Calculated properties

optPBE-vdW gives a neutral V_Cu center (site 1 of 4) in InCu6Si (No. 25) (supercell size: 32 atoms, reference: pure elements) (remark: doubtful: it includes the strain energy of another functional's geometry) an E_f of 0.35 eV.
r2SCAN predicts that a neutral V_O center in AgNO3 (silver nitrate) (No. 167) (supercell size: 30 atoms, reference: pure elements) has an E_f of 1.17 eV.
MS-B86bl predicts that a neutral H_i center in In8Mg4Ba (No. 12) (supercell size: 26 atoms, reference: pure elements) (remark: doubtful: it includes the strain energy of another functional's geometry) has an E_f of 0.39 eV.
OFR2 gives a neutral V_Pt center (next to 6 Pt, 1 Sc and 7 Y) in Pt6ScY5 (No. 12) (supercell size: 24 atoms, reference: pure elements) (remark: doubtful: it includes the strain energy of another functional's geometry) an E_f of 2.11 eV.